Calculated properties

Calculations on the (10-10) surface of CaSn2Te3 (space group P-3m1) (7.7 Å film) with r2SCAN+rVV10 yield an E_surf of 0.54 J m⁻².

With DFT (r2SCAN), we obtain for K2NaP (space group Cmcm) a volume of 30.3 Å^3/atom.

With hybrid DFT (HSE06), we obtain for a Pt_{Ag}⁰ center (site 3 of 7) in Pt5Ag7 (space group Pm) (Pt-rich limit, 36-atom supercell) (remark: doubtful: it includes the strain energy of another functional's geometry) a ΔEf of 0.09 eV.

Calculations on a Ge_{Si} center in pyrochlore indium disilicate (1/8 substitution) with MACE-MPA-0 (machine-learned potential) yield an energy of substitution of 2.89 eV.

Calculations on a (100) film of BaCdBiF (~9 Å thick, indexed on the ordered crystal's axes, outermost Bi replaced by As) with AM05 yield a computed min. direct gap of 0.767 eV.

With rVV10, we obtain for a Mn_{Si} center in 1T-silicon ditelluride (1/9 substitution) a spin polarization near EF of -2.93 % and a max. atomic spin moment ms of 2.806 μ_B.

With DFT (r2SCAN), we obtain for a V_{Te}⁰ center in cubic antiperovskite Na3TeH (cell size N_atoms = 40) a mean outward relaxation of the nearest neighbours around the defect of -0.001 angstrom and a max. displacement of host atoms of 0.002 angstrom.

Calculations on a Pb_{Sn} center (site 3 of 3) in PdSn4 (space group C2/m) (1/24 substitution) with DFT (r2SCAN) yield an electronic density of states near the Fermi level (within about 0.4 eV) of 0.433 states/eV per atom.

With r2SCAN+SOC, we obtain for the (010) surface plane of Nb5Ge (space group Cmmm) (film thickness 6.8 Å) a workfunction of 4.97 eV.

With RS-DDH, we obtain for Sr3SnGe2F18 (space group R32) a computed energy gap of 11.50 eV.

Calculations on the (100) surface plane of NbPd4 (space group I4/m) (film thickness 9.4 Å) with DFT (PBEsol) yield an electronic density of states near the Fermi level (within about 0.2 eV) of 0.678 states/eV per atom.

With SevenNet-0 (machine-learned potential), we obtain for ordered CuAl0.75Ga0.25Te2 (space group C2) an E_f of -0.36 eV atom⁻¹.

With DFT (PBEsol), we obtain for a V_{Y}⁰ center in rock-salt yttrium monoselenide (cell size N_atoms = 32) an electronic density of states near the Fermi level (within about 0.4 eV) of 0.462 states/eV per atom.

With MN15-L, we obtain for a Ga_{B} center (site 1 of 3) in BaYB12 (space group P4/mmm) (1/24 substitution) an electronic density of states near the Fermi level (within about 0.4 eV) of 0.074 states/eV per atom.

Calculations on the (001) surface plane of Mg5In6Al (space group Immm) (film thickness 20.4 Å) with DFT (PBEsol) yield an electronic density of states near the Fermi level (within about 0.2 eV) of 0.421 states/eV per atom.

Calculations on the (010) surface of Ca3Ni2Ga3 (space group C2/m) (4.1 Å film) with DFT (PBEsol) yield an E_surf of 0.94 J m⁻².

With hybrid DFT (HSE06), we obtain for a V_{Ti}⁰ center in Ti2WNi (space group Fm-3m) (cell size N_atoms = 32) an electronic density of states near the Fermi level (within about 0.4 eV) of 0.571 states/eV per atom.

With AM05, we obtain for the (11-20) surface plane of CoNiCu4 (space group P3m1) (film thickness 7.5 Å) a magnetic moment per atom of 0.37 μ_B/atom.

With rev-vdW-DF2, we obtain for a neutral Pt-on-Au antisite (site 2 of 3) in PtAu2Cu3 (space group C2/m) (36-atom cell) an electronic density of states near the Fermi level (within about 0.4 eV) of 0.332 states/eV per atom.

With r2SCAN+D4, we obtain for MgZn5O6 (space group C2/m) (remark: doubtful) a reciprocal of the direction-averaged inverse hole effective mass of 0.830 m0.

Calculations on a V_{Zn}⁰ center in ZnCr2Te4 (space group Fd-3m) (cell size N_atoms = 28) with DFT (r2SCAN) yield an electronic density of states near the Fermi level (within about 0.4 eV) of 0.269 states/eV per atom, a spin polarization near EF of 35.64 %, a total spin magnetic moment of the cell of 22.89 μ_B and a max. atomic spin moment ms of 3.274 μ_B.

Calculations on a sheet of Hf3TaSe8 (space group P2/m) (2 layers) with rVV10 yield an energy of cleavage of 0.43 J m⁻².

Calculations on a (110) film of CrMnAl2 (~10 Å thick, outermost Al replaced by Cd) with HISS yield a workfunction of 4.49 eV.

With DFT (PBEsol), we obtain for a Si_{Sb} center in MgAuSb (space group I-4m2) (-2% biaxial strain in the (001) plane, 1/8 doping) an electronic density of states near the Fermi level (within about 0.4 eV) of 0.135 states/eV per atom.